aqueous conversion of [RuO(OH)4] (distorted square pyramidal, singlet) to [RuO2(OH)2(H2O)] (trigonal bipyramidal, triplet), balanced by liquid water
functional: LC-ωPBE-D3(BJ)/SMD//B3LYP-D4 with no outer waters
remark: not checked against measurements
ΔG°(25 °C): 19.2 kJ/mol

CaNi$_2$Si$_2$ (No. 139)
functional: DFT-PBEsol
remark: not checked against measurements
G/A (ballistic) across (001): 0.654 ×10¹⁵ S/m²
G/A (ballistic) across (100): 0.838 ×10¹⁵ S/m²
G/A (ballistic) across (110): 0.805 ×10¹⁵ S/m²
G/A (ballistic) across (101): 0.836 ×10¹⁵ S/m²
G/A (ballistic) across (111): 0.817 ×10¹⁵ S/m²
direction-averaged specific Sharvin conductance: 0.803 ×10¹⁵ S/m²